Calculated properties

We ran r2SCAN meta-GGA on IrMg$_2$ (Cmcm, orthorhombic) and found that its unscreened plasma energy of free electrons is 4.77 eV, its least unscreened plasma energy over polarisations is 3.85 eV, its lowest plasmon is 14.02 eV, its plasmonic quality −ε1/ε2 at 633 nm is 0.09, its sunlight absorbed by an opaque piece is 45 % and its daylight through a 10 nm film is 27 %.
When Sn$_2$Ga$_2$Ag$_3$ (P-1, triclinic) is calculated with r2SCAN meta-GGA, the unscreened plasma energy of free electrons is 6.61 eV, the least unscreened plasma energy over polarisations is 5.10 eV, the lowest plasmon is 11.19 eV, the plasmonic quality −ε1/ε2 at 633 nm is 1.3, the sunlight absorbed by an opaque piece is 24 % and the daylight through a 10 nm film is 22 %.
We ran r2SCAN meta-GGA on Sn$_3$Pd$_4$Mg$_2$ (C2/m, monoclinic) and found that its unscreened plasma energy of free electrons is 5.44 eV, its lowest plasmon is 13.82 eV, its plasmonic quality −ε1/ε2 at 633 nm is 0.32, its sunlight absorbed by an opaque piece is 37 %, its daylight through a 10 nm film is 33 % and its width of hyperbolic range is 0.00 eV.
When La4PdPtI2 (P2/m) is calculated with r²SCAN+rVV10, the unscreened plasma energy of free electrons is 2.52 eV, the least unscreened plasma energy over polarisations is 0.90 eV, the lowest plasmon is 9.66 eV, the sunlight absorbed by an opaque piece is 56 %, the daylight through a 10 nm film is 51 % and the width of hyperbolic range is 0.00 eV.
When BiBaSb (Cmcm, orthorhombic) is calculated with r²SCAN+rVV10, the unscreened plasma energy of free electrons is 4.33 eV, the least unscreened plasma energy over polarisations is 0.75 eV, the lowest plasmon is 11.48 eV, the sunlight absorbed by an opaque piece is 46 %, the daylight through a 10 nm film is 44 % and the width of hyperbolic range is 0.53 eV.
We ran r2SCAN meta-GGA on SnRh$_5$ (Cmmm, orthorhombic) and found that its unscreened plasma energy of free electrons is 4.55 eV, its plasmonic quality −ε1/ε2 at 633 nm is 0.59, its sunlight absorbed by an opaque piece is 27 %, its daylight through a 10 nm film is 15 % and its mean interband ε2 from 800 to 2500 nm is 78.
When Sn$_7$Zn$_2$Ca$_3$ (P2/m, monoclinic) is calculated with r2SCAN meta-GGA, the unscreened plasma energy of free electrons is 3.93 eV, the least unscreened plasma energy over polarisations is 2.25 eV, the lowest plasmon is 12.65 eV, the plasmonic quality −ε1/ε2 at 633 nm is 0.45, the sunlight absorbed by an opaque piece is 31 % and the daylight through a 10 nm film is 22 %.
When CuPd$_5$Ca$_6$ (Immm, orthorhombic) is calculated with r2SCAN meta-GGA, the unscreened plasma energy of free electrons is 4.49 eV, the least unscreened plasma energy over polarisations is 4.37 eV, the lowest plasmon is 9.67 eV, the plasmonic quality −ε1/ε2 at 633 nm is 1.6, the sunlight absorbed by an opaque piece is 31 % and the daylight through a 10 nm film is 48 %.
When NbHf$_2$B$_2$ (P4/mbm, tetragonal) is calculated with r2SCAN meta-GGA, the unscreened plasma energy of free electrons is 4.78 eV, the least unscreened plasma energy over polarisations is 4.30 eV, the lowest plasmon is 21.06 eV, the plasmonic quality −ε1/ε2 at 633 nm is 0.27, the sunlight absorbed by an opaque piece is 40 % and the daylight through a 10 nm film is 35 %.
We ran r2SCAN meta-GGA on Sc3Ni2Ga9 (Immm) and found that its unscreened plasma energy of free electrons is 3.77 eV, its least unscreened plasma energy over polarisations is 2.48 eV, its lowest plasmon is 14.87 eV, its sunlight absorbed by an opaque piece is 43 %, its daylight through a 10 nm film is 17 % and its width of hyperbolic range is 0.00 eV.
We ran r²SCAN+rVV10 on InLa$_2$Se (Cmcm, orthorhombic) and found that its unscreened plasma energy of free electrons is 2.64 eV, its least unscreened plasma energy over polarisations is 2.01 eV, its lowest plasmon is 11.37 eV, its plasmonic quality −ε1/ε2 at 633 nm is 0.00, its sunlight absorbed by an opaque piece is 53 % and its daylight through a 10 nm film is 45 %.
We ran r2SCAN meta-GGA on RhYGe (Cmcm, orthorhombic) and found that its unscreened plasma energy of free electrons is 3.49 eV, its least unscreened plasma energy over polarisations is 2.52 eV, its lowest plasmon is 16.63 eV, its sunlight absorbed by an opaque piece is 46 %, its daylight through a 10 nm film is 20 % and its width of hyperbolic range is 0.00 eV.